Calculated properties

With r²SCAN, we obtain for the 119Sn Mössbauer effect in Sr2Al3Sn (R-3m, rhombohedral) a chemical isomer shift of tin relative to SnO2 or CaSnO3 of 1.94 mm/s, a Sn quadrupole splitting of -1.27 mm/s, an EFG Vzz (Sn) of 15.3 ×10²¹ V/m² and an EFG asymmetry (Sn) of 0.00. Calculations on LaCu4Zn (F-43m, cubic) with r²SCAN yield an EFG Vzz (La) of 0.00 ×10²¹ V/m², an EFG Vzz (Cu) of -5.12 ×10²¹ V/m², an EFG asymmetry (Cu) of 0.00, an absolute value of the nuclear quadrupole coupling constant of copper of 27.3 MHz, a maximum copper nuclear quadrupole resonance (NQR) frequency of 13.6 MHz and an EFG Vzz (Zn) of 0.00 ×10²¹ V/m².